We ran r2SCAN meta-GGA on ordered Sn0.5Ge0.5O2 (space group P2/c, no. 13) and found that its net spin moment is 0.0 μ_B/atom.
When Nb2Sn5 (space group C2/m) is calculated with r2SCAN+rVV10, the net spin moment is 0.0 μ_B/atom.
When MgMo3S4 (space group P-1, no. 2) is calculated with r2SCAN+rVV10, the net spin moment is 0.0 μ_B/atom.
When BaLaAl (space group Cmcm, no. 63) is calculated with DFT (PBE), the net spin moment is 0.0 μ_B/atom.